Q: What does DFT-HSE06 give for HfLi2N2 in P-3m1?
A: The calculated least direct gap is 3.86 eV.

Q: What does DFT-HSE06 give for Ba2ClH3 in P-3m1?
A: The calculated least direct gap is 3.52 eV.

Task: estimate the DFT-HSE06 result for Y2CO in R-3m.
Answer: calculated least direct gap 0.62 eV

Task: estimate the DFT-HSE06 result for Cu5PS8W in P-4m2.
Answer: calculated least direct gap 1.89 eV

Task: estimate the DFT-HSE06 result for Al2TeSe4 in I4/m.
Answer: calculated least direct gap 2.58 eV

Task: estimate the DFT-HSE06 result for Si6B2As4O21 in P3.
Answer: calculated least direct gap 6.14 eV

Task: estimate the DFT-HSE06 result for CsS2Sb in C2/c.
Answer: calculated least direct gap 2.62 eV

Task: estimate the DFT-HSE06 result for Cl6HgPd in P-31c.
Answer: calculated least direct gap 1.88 eV